Relaxed structures from a DFT study of these cases:
- a layer of atomic H on the Mo(100) surface; 15.1 H atoms/nm²
- subsurface interstitial H under the Mo(100) surface
- inward diffusion of H at the Mo(100) surface
- outward diffusion of H at the Mo(100) surface
- the transition state for diffusion of H into the Mo(100) surface

They can include metastable forms, forms that only their symmetry keeps from distorting, and reference structures, such as a clean host or a free molecule. Many lattices were held, and may come from another functional. Learned potentials proposed many of the starting structures, and made any amorphous part.

A slab (12 H and 56 Mo atoms), relaxed in rev-vdW-DF2 with the first 16 atoms held:
68
Lattice="8.9059 0 0 0 8.9059 0 0 0 22.9" pbc="T T F"
Mo 2.227 0 5.5
Mo 6.679 0 5.5
Mo 0 2.227 5.5
Mo 4.453 2.227 5.5
Mo 2.227 4.453 5.5
Mo 6.679 4.453 5.5
Mo 0 6.679 5.5
Mo 4.453 6.679 5.5
Mo 0 0 7.074
Mo 4.453 0 7.074
Mo 2.227 2.227 7.074
Mo 6.679 2.227 7.074
Mo 0 4.453 7.074
Mo 4.453 4.453 7.074
Mo 2.227 6.679 7.074
Mo 6.679 6.679 7.074
Mo 2.225 0 8.618
Mo 6.676 0 8.615
Mo 4.452 2.227 8.622
Mo 8.904 2.228 8.617
Mo 2.228 4.453 8.616
Mo 6.681 4.451 8.624
Mo 0.001 6.681 8.618
Mo 4.455 6.678 8.611
Mo 0.001 0.001 10.219
Mo 4.455 0.004 10.223
Mo 2.228 2.228 10.22
Mo 6.68 2.223 10.23
Mo 4.455 4.452 10.229
Mo 8.904 4.45 10.219
Mo 2.224 6.681 10.215
Mo 6.678 6.677 10.221
Mo 4.44 6.692 11.744
Mo 0.017 2.227 11.764
Mo 4.453 2.227 11.781
Mo 2.21 4.453 11.755
Mo 6.671 4.46 11.78
Mo 8.899 6.679 11.781
Mo 2.238 8.902 11.779
Mo 6.695 8.894 11.758
Mo 4.483 0.006 13.348
Mo 2.237 2.216 13.341
Mo 6.751 2.182 13.333
Mo 8.904 4.445 13.348
Mo 4.358 4.514 13.347
Mo 2.221 6.69 13.336
Mo 6.653 6.672 13.342
Mo 0.017 8.895 13.336
H 5.566 3.356 14.098
Mo 2.076 4.488 14.838
Mo 4.411 6.683 14.811
Mo 6.765 0.032 14.867
Mo 4.465 2.139 14.937
Mo 0.086 2.186 14.875
Mo 8.896 6.654 14.881
Mo 2.278 8.904 14.888
Mo 6.654 4.561 14.952
H 1.08 1.017 15.931
H 5.585 1.056 15.941
H 7.807 1.16 15.919
H 3.271 7.704 15.924
H 7.881 7.839 15.91
H 3.341 1.092 15.985
H 1.087 3.348 15.975
H 5.563 3.343 16
H 5.527 5.629 15.969
H 7.84 5.561 15.986
H 1.258 5.758 15.967

A slab (12 H and 56 Mo atoms), relaxed in rev-vdW-DF2 with the first 16 atoms held:
68
Lattice="8.9059 0 0 0 8.9059 0 0 0 22.9" pbc="T T F"
Mo 2.227 0 5.5
Mo 6.679 0 5.5
Mo 0 2.227 5.5
Mo 4.453 2.227 5.5
Mo 2.227 4.453 5.5
Mo 6.679 4.453 5.5
Mo 0 6.679 5.5
Mo 4.453 6.679 5.5
Mo 0 0 7.074
Mo 4.453 0 7.074
Mo 2.227 2.227 7.074
Mo 6.679 2.227 7.074
Mo 0 4.453 7.074
Mo 4.453 4.453 7.074
Mo 2.227 6.679 7.074
Mo 6.679 6.679 7.074
Mo 2.223 0 8.62
Mo 6.677 0 8.615
Mo 4.452 2.226 8.617
Mo 8.903 2.227 8.619
Mo 2.228 4.453 8.615
Mo 6.682 4.452 8.621
Mo 0.001 6.68 8.617
Mo 4.454 6.679 8.614
Mo 4.453 0.001 10.221
Mo 8.904 0.002 10.22
Mo 2.226 2.226 10.22
Mo 6.68 2.226 10.227
Mo 0 4.452 10.226
Mo 4.457 4.452 10.221
Mo 2.226 6.678 10.219
Mo 6.681 6.679 10.22
Mo 0.009 2.228 11.784
Mo 4.451 2.233 11.773
Mo 2.227 4.451 11.754
Mo 6.664 4.453 11.79
Mo 4.448 6.682 11.757
Mo 8.904 6.684 11.772
Mo 2.233 8.902 11.778
Mo 6.684 8.897 11.764
Mo 4.474 -0.001 13.334
Mo 2.236 2.225 13.332
Mo 6.681 2.222 13.336
Mo 0.005 4.453 13.337
Mo 4.425 4.46 13.343
Mo 2.227 6.678 13.338
Mo 6.667 6.681 13.332
Mo 0.006 8.902 13.335
Mo 2.13 4.481 14.814
Mo 4.409 6.673 14.807
Mo 2.283 0.018 14.873
Mo 6.753 0.032 14.858
Mo 0.011 2.216 14.921
Mo 4.495 2.182 14.855
Mo 6.64 4.464 14.926
Mo 8.87 6.658 14.862
H 1.085 1.044 15.902
H 3.338 1.139 15.926
H 5.593 1.101 15.896
H 7.791 1.136 15.937
H 1.113 3.34 15.915
H 5.549 3.325 15.91
H 7.776 3.335 15.891
H 1.163 5.647 15.925
H 5.504 5.575 15.917
H 7.796 5.555 15.917
H 3.294 7.728 15.93
H 7.832 7.816 15.902
